We ran r2SCAN+rVV10 on EtOH adsorbed on bare β-Si3N4(0001) (coverage 0.67 × 10¹⁴ cm⁻², molecular state) (remark: the surface is metastable, as it has a lower form; at best metastable, as a reacted form is lower in r2SCAN+rVV10) and found that its net atoms-in-molecules (Bader) charge on the adsorbate is 0.04 e and its ΔE_vac on adsorption is -0.64 eV.
When H2 adsorbed on bare Cu2O(111) (coverage 0.81 per nm², intact) is calculated with r2SCAN+rVV10 (remark: distant slab atoms move, so it may depend on the cell's size; the surface is metastable, as it has a lower form), the net atoms-in-molecules (Bader) charge on the adsorbate is 0.02 e and the ΔE_vac on adsorption is -0.31 eV.
We ran r2SCAN+rVV10 on CoCp(CO)2 adsorbed on amorphous HfO2 with 6.7 OH per nm² (coverage 0.84 × 10¹⁴ cm⁻², molecular state) (remark: one small patch, and a learned potential made the glass) and found that its net atoms-in-molecules (Bader) charge on the adsorbate is -0.01 e and its ΔE_vac on adsorption is -0.36 eV.
We ran rev-vdW-DF2 on CH2CH adsorbed on Ru(0001) precovered with 9.8 CH per nm² (1.02 nm² cell) and found that its net QTAIM charge on the adsorbate is -0.37 e, its ΔΦ (after minus before adsorption) is -0.16 eV and its largest harmonic frequency of the adsorbed species is 3118 cm-1.
We ran r2SCAN+rVV10 on NH3 on Si(111) terminated by one OH group per surface Si atom (coverage 0.87 × 10¹⁴ cm⁻², molecular state) (remark: an idealized termination) and found that its net atoms-in-molecules (Bader) charge on the adsorbate is 0.08 e and its ΔE_vac on adsorption is -0.27 eV.
We ran rev-vdW-DF2 on atomic Cl adsorbed on Ni/Si-terminated NiSi(111) precovered with 3.5 Cl per nm² (in-plane cell area 1.16 nm²) and found that its net QTAIM charge on the adsorbate is -0.72 e, its ΔΦ (after minus before adsorption) is 0.07 eV and its largest harmonic frequency of the adsorbed species is 308 cm-1.
When Si(nPr)(OMe)3 adsorbed on hydroxylated monoclinic ZrO2(-111), with 4.5 bridging OH per nm² (coverage 0.75 × 10¹⁴ cm⁻², molecular state) is calculated with r2SCAN+rVV10 (remark: a bond of the surface opens), the net atoms-in-molecules (Bader) charge on the adsorbate is 0.07 e and the ΔE_vac on adsorption is -0.71 eV.
We ran rev-vdW-DF2 on cyclo[CH(SiI)CHCHCHCH] on Si-terminated PtSi(011) (axes b < a < c) (remark: some starts fell apart, so it may be short-lived) and found that its net QTAIM charge on the adsorbate is -0.79 e, its adsorption-induced work function change at a coverage of one adsorbate per 1.58 nm² is -0.32 eV and its largest harmonic frequency of the adsorbed species is 3099 cm-1.
When Mo((CH3)3CN)2(N(CH3)2)2 adsorbed on Mo(110) precovered with 2.3 (CH3)3CN per nm² (in-plane cell area 1.75 nm²) is calculated with rev-vdW-DF2, the net QTAIM charge on the adsorbate is -1.17 e, the ΔΦ (after minus before adsorption) is -0.52 eV and the largest harmonic frequency of the adsorbed species is 3079 cm-1.
When benzotriazole adsorbed on amorphous Si2N2O with 1.7 NH2, 3.4 OH and 3.4 NH per nm² (coverage 0.85 × 10¹⁴ cm⁻², molecular state) is calculated with r2SCAN+rVV10 (remark: one small patch, and a learned potential made the glass; the surface is metastable, as it has a lower form), the net atoms-in-molecules (Bader) charge on the adsorbate is 0.02 e and the ΔE_vac on adsorption is -0.10 eV.
When AlMe3 adsorbed on bare Au(111) (coverage 0.86 per nm², intact) is calculated with r2SCAN+rVV10 (remark: the real surface's reconstruction is left out), the net atoms-in-molecules (Bader) charge on the adsorbate is 0.56 e and the change in surface work function due to the adsorbate is -0.42 eV.
We ran rev-vdW-DF2 on CHNH/NiAl(110) with mixed Al/Ni termination and found that its net QTAIM charge on the adsorbate is -1.12 e, its adsorption-induced work function change at a coverage of one adsorbate per 0.94 nm² is -0.56 eV and its largest harmonic frequency of the adsorbed species is 3326 cm-1.